First-principles data

Task: estimate the BLYP result for orthorhombic YGeNO2 (space group Imma).
Answer: harmonic mean of the directional hole effective masses 0.740 mₑ

Q: What does PBEsol give for orthorhombic Ba2As2O7 (space group Imma)?
A: The harmonic mean of the directional hole effective masses is 1.365 mₑ, the Voigt–Reuss–Hill shear modulus is 75.90 GPa, the Young's modulus E in the Hill approximation is 192.5 GPa, the highest phonon frequency at q = 0 for the cell used in the calculation is 770.4 cm⁻¹, the VRH Poisson's ratio is 0.268 and the longitudinal wave velocity of the polycrystalline aggregate is 6.215 km/s.

Q: What does PBEsol give for Ba2SrV2O8 (space group R-3m)?
A: The harmonic mean of the directional hole effective masses is 2.468 mₑ, the Voigt–Reuss–Hill shear modulus is 32.86 GPa, the Young's modulus E in the Hill approximation is 86.97 GPa, the elastic constant C11 is 112.0 GPa and the elastic constant C12 is 53.61 GPa.

Task: estimate the r2SCAN result for trigonal PbHgS2 (space group P3m1) (remark: doubtful).
Answer: harmonic mean of the directional hole effective masses 0.354 mₑ

Task: estimate the r2SCAN result for trigonal MgBeZn2O4 (space group P3m1).
Answer: harmonic mean of the directional hole effective masses 1.135 mₑ

Task: estimate the mTASK result for Al4S4IClBr2 (space group P1) (remark: doubtful).
Answer: harmonic mean of the directional hole effective masses 1.606 mₑ

Task: estimate the LDA result for In2CS (space group P-4m2).
Answer: harmonic mean of the directional hole effective masses 0.120 mₑ

Q: What does r2SCAN give for LuSbO3 (space group R3m) (remark: doubtful)?
A: The harmonic mean of the directional hole effective masses is 1.878 mₑ.